First-principles data

Ta2Ti2GeSi [P4mm] by SevenNet-0 (machine-learned potential) → heat of formation -0.56 eV/atom